First-principles data

electron-impact ion-pair formation from gas-phase V(SH)4 yielding V(SH)3⁺ and SH⁻ / CCSD(T)//ωB97X-D3(BJ) (remark: not checked against measurements; some of this molecule's thresholds have a large triples correction; spin-contaminated) / thermodynamic energy threshold E_thr at 0 K: 8.62 eV
gas-phase dissociative electron attachment e⁻ + Ir(Me-amd)(C2H4) → Ir(C2H4)⁻ + Me-amd, Me-amd: N,N'-dimethylacetamidinato / B2GP-PLYP-D3(BJ)//ωB97X-D3(BJ) (remark: not checked against measurements; a ground state's spin is unsure) / thermodynamic energy threshold E_thr at 0 K: 3.36 eV
gas-phase dissociative ionization e⁻ + InF3(PMe3) → InF2(PMe3) + F⁺ + 2 e⁻ / PBE0-D3(BJ)//ωB97X-D3(BJ) (remark: not checked against measurements) / thermodynamic energy threshold E_thr at 0 K: 22.13 eV
the gas-phase dissociative ionization e⁻ + WSCl4 → WSCl3 + Cl⁺ + 2 e⁻ / ωB97M-V//ωB97X-D3(BJ) (remark: not checked against measurements) / thermodynamic energy threshold E_thr at 0 K: 15.75 eV